Simulation summary

formula; space group; system; method; remark; result
4H-SiC; -; (F_C–V_Si) defect complex, 4H polytype, charge 0, spin 1/2, on the hexagonal site of C and the quasi-cubic site of Si, about C1 symmetry, nucleus: C with 3 Si at 1.78 to 1.80 Å, 3.34 Å from the atom with the most spin; r²SCAN on HSE06 geometries; in a test radical the isotropic part was over 25% off the all-electron value; "isotropic ¹³C hyperfine coupling a 49.5 MHz; axial ¹³C hyperfine coupling b (A∥ = a + 2b) 16.9 MHz"
AlCo; Pm-3m; free-standing wire, 0.45 nm across and running along [100],, wire stoichiometry Al2Co2, 4 atoms in the 1D unit cell; PBEsol; not checked against measurements; "excess energy over the bulk crystal (0 K) 1.836 eV/atom; excess energy per nominal surface area (0 K) 2.94 J/m²"